Zn₇CdSeTe₇ (space group P1), neutral zinc vacancy (site 1 of 7), 32-atom cell by r²SCAN => mean outward shift of the defect site's first shell of neighbours -0.143 Å, largest shift of a host atom 0.190 Å
Ga4Al2P3Sb3 (space group Pm), neutral P vacancy (site 1 of 3), 24-atom cell by r²SCAN => mean outward shift of the defect site's first shell of neighbours -0.155 Å, largest shift of a host atom 0.551 Å
Ti2NbGe (space group P21/m) by r²SCAN => density 6.645 g/cm³, mean distance to the nearest neighbour 2.708 Å, lattice constant a 5.541 Å, lattice constant b 4.612 Å, lattice constant c 5.562 Å, β of the conventional cell 113.3 °
ScAlN2 (space group P3m1), Ge substituting for Al (site 1 of 2), 1 in 8 by r²SCAN+rVV10 (remark: doubtful: it includes the strain energy of another functional's geometry) => substitution energy 4.24 eV